Task: estimate the PBE result for MoCrB8 (space group C2/m) (at 6 GPa).
Answer: density of states N(E) averaged over approximately E_F ± 0.2 eV 0.100 states/eV per atom